First-principles data

Within r2SCAN+rVV10, the reaction O-SiHCl2* + NH3 → O-SiCl2(NH2)* + H2 (co-reactant's ligand exchange; following O-H* + SiHCl3 → O-SiHCl2* + HCl; the grafted Si is bonded to one O of the surface) on α-cristobalite SiO2(101) with a single-silanol surface concentration of 4.9 × 10¹⁴ cm⁻² (cell area 1.63 nm²) is found to have a post-reaction bond distance R(Si-N) of the newly formed bond of 1.70 angstrom and a post-reaction bond distance R(H-O) of the newly formed bond of 0.98 angstrom.

The reaction O-Co(C5H5)* + H2O → O-Co(OH)* + CpH (co-reactant's ligand exchange; following O-H* + CoCp2 → O-Co(C5H5)* + CpH; the grafted Co is bonded to two O of the surface) on hydroxylated m-HfO2(-111) (2.3 terminal OH nm⁻², 2.3 bridging OH nm⁻²) (1.31 nm² supercell) was studied in r2SCAN+rVV10, where its Co-O internuclear distance across the new bond in the optimized product structure equals 1.88 angstrom.

Within DFT (r2SCAN), InSb (F-43m) with Sn on 1.56% of the In sites (2.3×10²⁰ cm⁻³) (periodic array of neutral dopants, at the undoped r2SCAN+rVV10 lattice, no spin-orbit coupling) (remark: not checked against measurements) is found to have a folding-corrected band slope dE/dk at the Fermi surface relative to the undoped band's of 1.01, a spectral weight retained by the unfolded band at EF of 96 %, a Sn-derived fraction of the band at the Fermi level EF of 2.8 % and a host band weight on the substitution site before doping (at the Fermi surface) of 0.8 %.

The etch step *GaBr + HBr(g) → *GaBr-Br + H (on 1 N), where Br is shared with Ga (HBr splitting its H-Br bond; once the site has reacted with 1 HBr) on clean (10-10) facet of GaN (cell area 0.99 nm²) was studied in RPBE//r2SCAN+rVV10 (remark: not checked against measurements; a barrierless path may exist; the molecule first splits at other atoms; the saddle may be that of another motion), where its barrier height referenced to an intermediate equals 0.38 eV and its energy of the transition state with respect to the infinitely separated reactants equals -0.08 eV.

An O atom (bonded to 2 Ga and 1 Zn at 1.86 to 1.97 Å) in Ga-Zn-O in the amorphous phase (Ga:Zn at. ratio 1:1) (sample 8, generated by quenching, no defect introduced) was studied in r2SCAN with semicore states (remark: such values missed their lab check; a learned potential made the glass), where its ¹⁷O C_Q equals 5.38 MHz.

an unsupported (-111) nanosheet comprising 6 cationic layers of m-ZrO2 (P21/c) (with 2 H2O taken up on each face, doped with 1 Si for Zr per 44 Å² cell, dopants in the second cation layer) was studied in r2SCAN+rVV10 (remark: not checked against measurements), where its average change in bond vectors upon doping, cation layer 1 counted from the surface near the dopants equals 0.32 angstrom, its average change in bond vectors upon doping, cation layer 2 counted from the surface near the dopants equals 0.64 angstrom, its average change in bond vectors upon doping, cation layer 3 counted from the surface near the dopants equals 0.15 angstrom, its average change in bond vectors upon doping, cation layer 4 counted from the surface near the dopants equals 0.07 angstrom, its average change in bond vectors upon doping, cation layer 5 counted from the surface near the dopants equals 0.04 angstrom and its average change in bond vectors upon doping, cation layer 6 counted from the surface near the dopants equals 0.03 angstrom.

Within DD-PBE0, substitutional hydrogen on an oxygen site, H_O, in amorphous indium tin zinc oxide (In:Sn:Zn = 1:1:1) (averaged over sites, Fermi level at EC, chemical potentials from ½O2 and ½H2) (remark: a learned potential made the glass; not checked against measurements; some of its traps are shallow in r2SCAN, and may ionise in a larger cell; at some sites another trap is over 1 eV lower) is found to have a defect formation energy E^f[X^q] for q = -1 of 4.41 eV.

Within PBEsol on rescaled r2SCAN geometries, cleavage along a (100) plane decorated with F interstitials in Mo (molybdenum) (Im-3m, no. 229) (2.52 F atoms/nm² (1 per 4 primitive surface cells), charge-neutral supercell, cleaved between atomic layers 1.58 Å apart) (remark: not checked against measurements; may be of another magnetic state) is found to have a change in unrelaxed cleavage energy per F atom with respect to the pristine crystal of -5.50 eV, a rigid-block cohesive strength estimated at the separation of maximum traction in r2SCAN of 30.9 GPa and a relative change in cohesive strength vs. the pure crystal (estimated at the r2SCAN peak-stress separation) of -26.9 %.

An N atom (in C4H13N2OSn; bonded to 2 C and Sn) of the adsorbed product of the step O-Sn(NMe2)3* + H2O → O-Sn(NMe2)2(OH)* + HNMe2 (earlier: Sn(NMe2)4 binds at O-H and loses NMe2 as HNMe2) on hydroxylated wurtzite ZnO(0001) (5.6 bridging OH/nm²) (adsorbate coverage of 0.92 per nm²) was studied in HSE06 ΔSCF on r2SCAN+rVV10 geometries (remark: its lab check passed, but had no case like this; the slab has an unscreened polarization field; the slab's own field lowers the top's lines by roughly 0.2 eV against the substrate's; the product may have lower forms), where its N 1s binding energy (referenced to the vacuum level of the adsorbate-free surface, calibrated to one measured line) equals 401.13 eV.

Iron replacing lanthanum in A-lanthanum sesquioxide (0 charge state, S = 5/2, near-C3v symmetry) was studied in DD-PBE0 on HSE06 geometries, where its total iron spin population equals 4.17 electrons, its total lanthanum spin population equals 0.03 electrons and its total oxygen spin population equals 0.80 electrons.

Within rev-vdW-DF2, the band of the umbrella of CH3 bonded to N (one mode per cell) at the reacting site before the step SiMe3* → SiMe2* + Me* (earlier: SiMe3(NMe2) dissociates at its bond to NMe2) on bare (111)-oriented Al (1.1 nm² surface cell) (remark: such values missed their lab check in r2SCAN+rVV10) is found to have a harmonic frequency ω of 1373 cm^-1.

The (001) facet of FePt (iron platinum) (P4/mmm, no. 123) (L1₀, 18.6 Å slab relaxed in a 1×1 surface cell, cleaved between planes 1.86 Å apart, Fe-terminated on one face and Pt-terminated on the other, outermost Fe atom of the Fe-terminated face) was studied in DFT (PBEsol), where its out-of-plane displacement Δz from the bulk site (positive outward) equals -0.04 angstrom, its lateral atomic relaxation from the bulk-truncated position equals 0.00 angstrom, its net Bader charge equals 0.35 e, its closest Fe-Pt contact equals 2.623 angstrom and its magnetic moment on the atom equals 2.95 μ_B.

Si on Al's site in α-Al2O3 (R-3c) (net spin 1 μB at charge -2 and 0 μB at charge -3) was studied in DFT (r2SCAN) (remark: one vibration describes it poorly; one charge would lose its carrier to a band; such barriers missed their lab check, and real ones can be far lower), where its classical barrier to electron trapping by the defect in charge state -2, from configuration-coordinate curves equals 0.79 eV.

Within DFT (LDA), polar orthorhombic (Pca21) HfO2 with Y on 12.5% of the cation sites and W on 6.25% of the cation sites (stress-free, one quasi-random Hf26Y4W2O64 cell) is found to have a mean strain-clamped static permittivity, electronic plus ionic of 22.7, a κ along the long axis a (static, fixed strain) of 19.8, an ε22(0), electronic plus ionic, at fixed strain of 25.6 and an εcc(0) at fixed strain, c being the polar axis of 22.8.

Within DFT (r2SCAN), a free-standing 2.32 nm thick (0001) film of Ti (P63/mmc) (10 atomic layers) (remark: magnetic here, unlike the bulk, perhaps spuriously; functionals differ widely on its moments) is found to have a maximum magnetic moment per atomic site of 0.91 μ_B, a minimum local magnetic moment (negative if antiparallel to the largest) of -0.27 μ_B and a signed sum of atomic magnetic moments in the 10-atom cell of 1.40 μ_B.

Within r2SCAN+rVV10//rev-vdW-DF2, Al(C2H5)* + H* → Al* + C2H6* on the Al-terminated NiAl(100) surface (remark: the same calculation in rev-vdW-DF2 missed its lab check) is found to have a ΔE‡ from the separately adsorbed reactants of 1.78 eV.